Compound	Symmetry	System	Method	Remark	Result
trigonal Ru7Rh2Pt5	P3m1	-	hybrid DFT (HSE06)	-	density of states N(E) averaged over approximately E_F ± 0.4 eV 0.928 states/eV per atom
Sn5Ge7	P3	-	DFT (r2SCAN)	-	density of states N(E) averaged over approximately E_F ± 0.4 eV 0.079 states/eV per atom
monoclinic Co7NiB8	Pm	-	DFT-PBEsol	doubtful: the average over energy may be far from the value at the Fermi level itself, and can even change the other way	density of states N(E) averaged over approximately E_F ± 0.4 eV 0.326 states/eV per atom
Ca2Pt4AgGa3	P-4m2	neutral Ca interstitial, 40-atom cell	TM	-	density of states N(E) averaged over approximately E_F ± 0.4 eV 0.345 states/eV per atom
La3InO3	C2/m	neutral C interstitial, 28-atom cell	DFT (r2SCAN)	doubtful	density of states N(E) averaged over approximately E_F ± 0.4 eV 0.244 states/eV per atom
Y3Fe7Si2	C2/m	neutral Fe-on-Y antisite (16-fold site), 36-atom cell	hybrid DFT (HSE06)	-	density of states N(E) averaged over approximately E_F ± 0.4 eV 0.332 states/eV per atom; spin polarization near E_F -14.49 %; total spin magnetic moment of the cell 47.66 Bohr magnetons; largest atomic spin magnetic moment 3.302 Bohr magnetons
PtSnNb2S8	Pm	-	r2SCAN+rVV10	-	density of states N(E) averaged over approximately E_F ± 0.4 eV 0.313 states/eV per atom
TiHfCN	P4/mmm	-	DFT (r2SCAN)	-	density of states N(E) averaged over approximately E_F ± 0.4 eV 0.275 states/eV per atom
BaMn2As2O	P4/mmm	neutral As vacancy, 24-atom cell	DFT (r2SCAN)	-	density of states N(E) averaged over approximately E_F ± 0.4 eV 0.331 states/eV per atom; total spin magnetic moment of the cell 0.004 Bohr magnetons; largest atomic spin magnetic moment 3.927 Bohr magnetons
tetragonal ordered Hf0.8Ti0.2C	I4/m	Ta-on-Ti substitution (Ta_Ti), 1/4 substitution	DFT (r2SCAN)	-	density of states N(E) averaged over approximately E_F ± 0.4 eV 0.129 states/eV per atom
Ti2GaC MAX phase	P63/mmc	vanadium-on-Ti substitution, 1/16 substitution	DFT-PBEsol	-	density of states N(E) averaged over approximately E_F ± 0.4 eV 0.377 states/eV per atom
hexagonal Nb7C3N4	P-6m2	P-on-N substitution (P_N) (site 2 of 2), doped with 8.33% phosphorus	DFT (r2SCAN)	-	density of states N(E) averaged over approximately E_F ± 0.4 eV 0.463 states/eV per atom
orthorhombic FeRu4CoAl6	Amm2	-	DFT-PBEsol	not the ground state	density of states N(E) averaged over approximately E_F ± 0.4 eV 0.710 states/eV per atom; spin polarization near E_F -34.23 %; largest atomic spin magnetic moment 1.718 Bohr magnetons; energy relative to the composition-weighted average of Fe5CoAl6 and Ru5CoAl6 in their Cmmm forms -2.916 meV/atom
WB2	C2/m	-	DFT (LDA)	-	density of states N(E) averaged over approximately E_F ± 0.4 eV 0.279 states/eV per atom
tetragonal Nb2FeB2	P4/mbm	Pt-on-Fe substitution (Pt_Fe), 1/6 substitution	HISS	-	density of states N(E) averaged over approximately E_F ± 0.4 eV 0.258 states/eV per atom; spin polarization near E_F 5.88 %; total spin magnetic moment of the cell 11.03 Bohr magnetons; largest atomic spin magnetic moment 2.878 Bohr magnetons
tetragonal SrAu2ZnSn	I-4m2	Co-on-Zn substitution (Co_Zn), 1/5 substitution	DFT (LDA)	-	density of states N(E) averaged over approximately E_F ± 0.4 eV 0.536 states/eV per atom; spin polarization near E_F -18.22 %; total spin magnetic moment of the cell 1.179 Bohr magnetons; largest atomic spin magnetic moment 1.224 Bohr magnetons
tetragonal Co4CuAl5	P4/mmm	-	BEEF-vdW	-	density of states N(E) averaged over approximately E_F ± 0.4 eV 0.431 states/eV per atom
Ta3W3Mo2	P-1	neutral Mo-on-Ta antisite (next to 8 W), 32-atom cell	BEEF-vdW	-	density of states N(E) averaged over approximately E_F ± 0.4 eV 0.504 states/eV per atom
ZrSn3Se8	P2/m	In substituting for Sn (site 1 of 2), 1 in 9	HSE06+D3(BJ)	-	density of states N(E) averaged over approximately E_F ± 0.4 eV 0.367 states/eV per atom
tetragonal La5Zn3	P4/mmm	-	DFT-PBEsol	-	density of states N(E) averaged over approximately E_F ± 0.4 eV 1.044 states/eV per atom
CaPt3Al2	P6/mmm	-	OFR2	-	density of states N(E) averaged over approximately E_F ± 0.4 eV 0.302 states/eV per atom
trigonal TiMo2Si2C5	P3m1	In-on-Si substitution (In_Si) (site 1 of 2), 1/8 substitution	MS-PBEl	-	density of states N(E) averaged over approximately E_F ± 0.4 eV 0.453 states/eV per atom
monoclinic CaZnAl	C2/m	neutral Zn on the Al site (Zn_Al), 36-atom simulation cell	vdW-DF2	-	density of states N(E) averaged over approximately E_F ± 0.4 eV 0.498 states/eV per atom
LaMn2BSi2	P4/mmm	Al substituting for Si, 1 in 8	DFT (r2SCAN)	doubtful	density of states N(E) averaged over approximately E_F ± 0.4 eV 0.370 states/eV per atom; spin polarization near E_F -0.75 %; total spin magnetic moment of the cell 7.624 Bohr magnetons